{"compound": "Sc4Pt2In5 intermetallic", "space_group": "No. 55", "method": "Meep, on r2SCAN", "WGP extinction ratio at 365 nm [dB]": 28.4, "wire-grid transmittance T at λ = 365 nm [%]": 66}
{"compound": "pseudobrookite ferric titanate", "method": "Meep, on r2SCAN+U with the gap of HSE06", "WGP extinction ratio at 365 nm [dB]": 0.5, "wire-grid transmittance T at λ = 365 nm [%]": 96}